With SCAN, we obtain for a sheet of InSbGeTe4 [R3m] (2 layers) (remark: doubtful: the gap is so narrow that the bands may be crossed or inverted) a computed VBM–CBM gap of 0.08 eV.
Calculations on the (010) surface of YHf5N6 [C2/m] (9.6 Å film) with DFT-PBEsol yield a surface energy of 3.25 J/m².
With hybrid DFT (HSE06), we obtain for a neutral F vacancy (3-fold site) in Sr2CuF6 [Cmce] (36-atom cell) a computed maximum gap around the Fermi energy of 1.719 eV, a computed energy of the lowest unoccupied state relative to the highest occupied state of 1.564 eV, a total spin moment ms of the cell of 3 μB and a highest spin magnetic moment among all atomic sites of 0.825 μB.
Calculations on the SrRuP(100) surface [No. 129] (10.0 Å thick film) with MS1 (remark: doubtful: it includes the strain energy of another functional's geometry) yield a surface energy of 1.19 J/m².
Calculations on the Ag8Cu(0001) surface [No. 148] (13.8 Å thick film) with hybrid DFT (HSE06) (remark: doubtful: it includes the strain energy of another functional's geometry) yield a surface energy of 0.79 J/m².
Calculations on W4Ru3Co [Fmmm] with DFT (r2SCAN) yield an atomic volume of 14.3 Å3/atom.
Calculations on Ge-site Ga (Ga(Ge)) in Ti4Co7Ge6 [No. 229] (1 of 12 replaced) with r2SCAN+rVV10 yield a density of states within about 0.4 eV of the Fermi energy of 0.667 states/eV per atom.
With DFT-PBEsol, we obtain for Co3Ni2Ag [No. 187] an atomic volume of 11.5 Å3/atom.
With hybrid DFT (HSE06), we obtain for the Sc3SiN(100) surface [No. 127] (9.1 Å thick film) (remark: doubtful: it includes the strain energy of another functional's geometry) a surface energy of 1.40 J/m².
With hybrid DFT (HSE06), we obtain for a neutral Zn-on-Cd antisite (next to 4 Se) in Cd3Zn2SSe4 [Cm] (30-atom cell) a computed maximum gap around the Fermi energy of 1.705 eV and a computed energy of the lowest unoccupied state relative to the highest occupied state of 1.705 eV.
With DFT-PBEsol, we obtain for Ru2CuAl3 [No. 65] an atomic volume of 13.0 Å3/atom.
With TM, we obtain for the neutral S vacancy (V(S)) (next to 1 Hf and 2 Re) in HfRe3S4Te4 [No. 160] (24 atoms per supercell, pure elements as reference) (remark: doubtful: it includes the strain energy of another functional's geometry) a formation enthalpy of 3.91 eV.
Calculations on Ba5ZnIn2 [No. 55] with SevenNet-0 (machine-learned potential) yield an atomic volume of 42.4 Å3/atom.
With DFT (r2SCAN), we obtain for a neutral H interstitial in InGa7As8 [Pm] (32-atom cell) a maximum host-atom displacement Δr_max of 0.417 Å.
Calculations on Rh substituting for Pt in 1T-PtSe2 [P-3m1] (1 in 9) with r2SCAN+D3(BJ) yield a density of states within about 0.4 eV of the Fermi energy of 0.172 states/eV per atom.
With DFT-PBEsol, we obtain for the AmCl3(0001) surface [No. 176] (6.2 Å thick film) (remark: doubtful) a work function of 6.06 eV.
With HSE12, we obtain for the MgCu2SiSSe3(010) surface [No. 8] (11.9 Å thick film) an electron affinity of 3.49 eV.
Calculations on WGe2 [Pnma] with r2SCAN-L (remark: doubtful: it includes the strain energy of another functional's geometry) yield a heat of formation of 0.12 eV/atom.
With rigid-ion Morse (force field), we obtain for Mg2SiGeO6 [No. 8] (remark: doubtful: it relaxed to a cell whose proportions differ from the given one's by over 8%) an isotropic shear modulus μ (Hill approximation) of 62.84 GPa, an E_Hill of 163.7 GPa, a frequency of the highest optical mode at Γ in the computed cell of 934.9 cm^-1, a Poisson's ratio νH in the Hill approximation of 0.303, a longitudinal wave velocity of the polycrystalline aggregate of 7.558 km/s and a shear sound speed (polycrystalline) of 4.021 km/s.
Calculations on the La3Co2Ga3(010) surface [No. 12] (8.7 Å thick film) with DFT-PBEsol yield a surface energy of 1.42 J/m².
With DFT-PBEsol, we obtain for In4GaP4As [No. 44] a hole effective mass (harmonic mean over directions) of 0.109 m_0, an isotropic shear modulus μ (Hill approximation) of 33.44 GPa, an E_Hill of 86.02 GPa, a Poisson's ratio νH in the Hill approximation of 0.286 and a theoretical Vickers hardness (Hv, empirical model) of 5.049 GPa.
Calculations on a 2D slab of ZrPtSe2Te2 [No. 8] (1 monolayer) with HSEsol yield a computed VBM–CBM gap of 0.75 eV.
With hybrid DFT (HSE06), we obtain for the Ni2Ge3O8(110) surface [No. 12] (9.8 Å thick film) an ionization potential (IP) of 7.73 eV.
Calculations on the (010) surface of HgZnS2 [Pna21] (11.9 Å film) with r2SCAN+SOC yield a computed VBM–CBM gap of 1.69 eV.